First-principles data

Ti2FePtSb2 [I-42d], (110) surface, 4.3 Å film by r2SCAN+rVV10 => electron affinity (EA) 4.09 eV
LaZrNbN3 [P21/m] by HSE06 hybrid DFT (remark: doubtful: it includes the strain energy of another functional's geometry) => formation enthalpy -1.50 eV per atom
tetragonal RuPt9Pd2 [#123], Al(Pt) (site 1 of 4), sublattice concentration 1/18 by HSE06 hybrid DFT => density of electronic states g(E) within roughly 0.4 eV on either side of the Fermi level 0.888 states/eV per atom
Ag2Cu2TiS4 [I-42m], Al substituting for Ti, 1 in 4 by r2SCANh => calculated largest E_g near the Fermi energy 2.048 eV, calculated HOMO-LUMO gap 0.000 eV, maximum spin magnetic moment on a single atom 0.102 Bohr magnetons
tetragonal NaAgGa2S4 [#82], V(Ga)[0] (site 2 of 2), cell size N_atoms = 32 by optPBE-vdW => net magnetic moment of the simulation cell (spin only) 3 Bohr magnetons, maximum spin magnetic moment on a single atom 0.216 Bohr magnetons
hexagonal UAuSn [#194], (11-20) surface, 5.0 Å thick layer by DFT (PBEsol) => work function φ 4.08 eV
Sc7Rh2Se2, film with its surfaces parallel to the (010) planes, approximately 14 Å thick, indexed in the unit cell of the ordered structure by optB88-vdW => work function φ 4.08 eV
Al3Ga2N3As2 [C2] by HSE06 hybrid DFT => formation enthalpy -0.60 eV per atom
monoclinic MgWO4, Er(W), sublattice concentration 1/4 by DFT (PBEsol) => net magnetic moment of the simulation cell (spin only) 6 Bohr magnetons, maximum spin magnetic moment on a single atom 3.162 Bohr magnetons
orthorhombic Ca2LaTaN4 [#31], V(Ta)[0], cell size N_atoms = 32 by HSE06 hybrid DFT => mean radial displacement of the defect's first coordination shell (positive outward) 0.523 angstrom, max. displacement of host atoms 1.137 angstrom
tetragonal VTiTaO6 [#102], neutral antisite vanadium on the titanium sublattice, cell size N_atoms = 36 by r2SCAN meta-GGA => mean radial displacement of the defect's first coordination shell (positive outward) 0.012 angstrom, max. displacement of host atoms 0.041 angstrom
rhombohedral PbBi2Po4 [#166], Pb(Bi)[0], 28-atom supercell, elemental reference states by r2SCAN+SOC (remark: doubtful: it includes the strain energy of another functional's geometry) => defect formation energy -0.29 eV